YbReMnSb2 (No. 156) by RPBE → net magnetization 0.50 μB per atom
Sn3Ge3Si4 (No. 44) by MACE-MPA-0 (machine-learned potential) → B0 64 GPa
Ba2ZrTiO6 (No. 25), at 9 GPa by GGA-PBE → maximum first-shell bond length around oxygen 2.104 Å, relative change in volume ΔV/V0 -5.706 %
PdFe2 (P-3m1) by DFT-LDA → DOS within ~0.2 eV of EF 1.241 states/eV per atom, avg. Fermi velocity vF 2.437 10⁵ m/s, electron spin polarization in an energy window around EF -75.11 %, max. atomic spin moment ms 2.801 μB